Calculations on a freestanding (100)-oriented Hf0.5Zr0.5O2 thin film 6 cation layers thick, cut from the ferroelectric orthorhombic Pca2_1 phase (polar axis c, Hf and Zr in alternate planes, 1×2 cell, bare, doped with 1 Ce for Hf per 51 Å² cell, dopants in the outermost cation layer at the face with the lower vacuum level before doping) with r²SCAN on r²SCAN+rVV10 geometries (remark: not checked against measurements; the doped film is only metastable; includes a lasting rearrangement of the host) yield a solution energy (taking up fluorite CeO2 and giving off monoclinic HfO2) of -0.261 eV per Ce and a change on doping in the vacuum-level step (face with the higher vacuum level before doping minus face with the lower vacuum level before doping) of 0.36 eV.